the gas-phase protolysis Cu(P(CH3)3)Cp + HCOOH → Cu(P(CH3)3)(HCOO) + CpH was studied in ωB97X-D3(BJ), where its internuclear separation of the reacting Cu–C bond in the first reactant equals 2.22 Å, its Mayer's bond order for the reacting copper-carbon bond in the first-listed reactant equals 1.34, its Hirshfeld charge of Cu in the first reactant equals 0.28 e, its H–O interatomic distance for the bond undergoing reaction in the second reactant equals 0.97 Å and its Mayer bond order (MBO) of the reactive H–O bond in the second reactant equals 0.95. the product complex of the gas-phase protolysis Cu(P(CH3)3)Cp + HCl → Cu(P(CH3)3)Cl + CpH (singlet) was studied in ωB97X-D3(BJ), where its distance between the Cu and C atoms whose bond is broken in the reaction equals 2.09 Å, its Cu-C Mayer bond order (bond broken by the reaction) equals 0.91, its distance between the H and Cl atoms whose bond is broken in the reaction equals 2.95 Å, its H-Cl Mayer bond order (bond broken by the reaction) equals 0.02, its Cu–Cl separation for the bond created by the reaction equals 2.22 Å and its Mayer bond order for the copper–chlorine bond established in the course of the reaction equals 0.74.